Calculated properties

vdW-DF3-opt1 predicts that La2AlIn3Te6 (Cm) (remark: doubtful: it includes the strain energy of another functional's geometry) has an energy of mixing from LaInTe2 and AlInTe2 in the R3m structure of 52.84 meV/atom.